DFT results

compound & space group & method & lattice constant a [Å] & lattice constant c [Å] & density [g/cm³] & mean distance to the nearest neighbour [Å] & measured \\
\hline
MgC2 & P42/mnm & r2SCAN+rVV10 & 3.926 & 4.899 & 2.126 & 1.549 & a = 3.92, c = 5.02 Å (tetragonal), density = 2.1 g/cm³ (tetragonal) \\
CaClI & P3m1 & r2SCAN+rVV10 & 4.286 & 6.295 & 3.357 & 2.882 & - \\